Formula; Symmetry; Functional; Remark; Result
trigonal Li15Mg9Pd11AgSn12; No. 156; r2SCAN+rVV10; -; "energy above the convex hull of competing phases -3 meV atom⁻¹; E_coh 3.38 eV per atom; DOS at the Fermi level 0.27 per eV per atom"
trigonal Tc4Os4CN; No. 156; r²SCAN; with spin-orbit coupling; energy above the convex hull of competing phases 31 meV atom⁻¹
rhombohedral TaGe2P4; No. 160; r2SCAN+D4; -; "energy above the convex hull of competing phases 98 meV atom⁻¹; DOS at the Fermi level 0.33 per eV per atom"
trigonal Ca3ThTl2Pb6; No. 164; r2SCAN+rVV10; -; energy above the convex hull of competing phases 123 meV atom⁻¹
hexagonal Sc2SiBSe; No. 187; r²SCAN; -; "energy above the convex hull of competing phases 48 meV atom⁻¹; DOS at the Fermi level 0.33 per eV per atom"
CuAu3Ga2Al2Te8; P-4; HSE; -; energy above the convex hull of competing phases 19 meV atom⁻¹
tetragonal TiNbO4; No. 119; r²SCAN; -; "energy above the convex hull of competing phases 45 meV atom⁻¹; DOS at the Fermi level 0.44 per eV per atom"
orthorhombic tungsten disilicide; No. 21; r²SCAN; with spin-orbit coupling; energy above the convex hull of competing phases 31 meV atom⁻¹
Ag6Zn2Si; Imm2; r²SCAN; -; "energy above the convex hull of competing phases 64 meV atom⁻¹; DOS at the Fermi level 0.24 per eV per atom"
orthorhombic HfPo2Te3; No. 63; rev-vdW-DF2; with spin-orbit coupling; energy above the convex hull of competing phases 63 meV atom⁻¹
trigonal CsScP2Se6; No. 149; r2SCAN+rVV10; -; energy above the convex hull of competing phases -5 meV atom⁻¹
tetragonal Hg2AuAlTe4; No. 121; r2SCAN+rVV10; with spin-orbit coupling; energy above the convex hull of competing phases 41 meV atom⁻¹
Tl2Zn3Se4; P2/c; r²SCAN; with spin-orbit coupling; energy above the convex hull of competing phases 62 meV atom⁻¹
GeWO4; C2/m; r²SCAN; -; energy above the convex hull of competing phases 66 meV atom⁻¹
monoclinic Be2Ge3O8; No. 12; r²SCAN; -; energy above the convex hull of competing phases 23 meV atom⁻¹
Ag3Pb2Sn3P6; I-43m; r²SCAN; with spin-orbit coupling; energy above the convex hull of competing phases 45 meV atom⁻¹
Ga8Sn3Te17; P4; r2SCAN+rVV10; -; energy above the convex hull of competing phases 31 meV atom⁻¹
Ag6PbSnGe6Si2P12; Cm; r²SCAN; -; energy above the convex hull of competing phases 0 meV atom⁻¹
Al3SiP2ON7; Pm; r²SCAN; -; "energy above the convex hull of competing phases 33 meV atom⁻¹; E_coh 5.52 eV per atom"
triclinic LuBiB15C11N15H26Te3; No. 1; r2SCAN+rVV10; -; energy above the convex hull of competing phases 20 meV atom⁻¹
monoclinic ordered Cs2Ga0.5Al0.5Bi2; No. 11; r²SCAN; -; energy above the convex hull of competing phases 2 meV atom⁻¹
rhombohedral BeAlAsTe; No. 160; r²SCAN; -; energy above the convex hull of competing phases 18 meV atom⁻¹
cubic Ta6WMnFe8Sb8; No. 216; r²SCAN; -; "energy above the convex hull of competing phases 69 meV atom⁻¹; DOS at the Fermi level 0.39 per eV per atom"
tetragonal Co4RhIr; No. 123; r²SCAN; -; "energy above the convex hull of competing phases 25 meV atom⁻¹; DOS at the Fermi level 0.84 per eV per atom"
Fe2O3; C2/m; r2SCAN+U; -; energy above the convex hull of competing phases 57 meV atom⁻¹
trigonal Ca2PtInGaAs3; No. 156; r2SCAN+rVV10; -; "energy above the convex hull of competing phases 88 meV atom⁻¹; DOS at the Fermi level 0.31 per eV per atom"
CsIn5(TeO3)4Br8; P1; r2SCAN+rVV10; -; energy above the convex hull of competing phases 21 meV atom⁻¹
hexagonal BaPt3Ge2; No. 191; r²SCAN; -; "energy above the convex hull of competing phases 101 meV atom⁻¹; DOS at the Fermi level 0.51 per eV per atom"
tetragonal NdHf3S6; No. 141; r2SCAN+rVV10; -; "energy above the convex hull of competing phases 108 meV atom⁻¹; DOS at the Fermi level 0.31 per eV per atom"
orthorhombic Ag2Ti2VO6(PO4); No. 33; r2SCAN+rVV10; -; "energy above the convex hull of competing phases 53 meV atom⁻¹; E_coh 5.70 eV per atom"
Ti2N2ICl; Pmma; r2SCAN+rVV10; -; energy above the convex hull of competing phases 54 meV atom⁻¹
triclinic La4Be5B11O27F; No. 1; r2SCAN+rVV10; -; energy above the convex hull of competing phases 19 meV atom⁻¹